Computed values

compound, space group, method, effective plasma frequency ωp from the DMFT optical spectral weight below 0.5 eV [eV]
TaFeB, #189, "r2SCAN+DMFT at 600 K with a fixed double counting, paramagnetic, from the conductivity under 0.5 eV", 3.46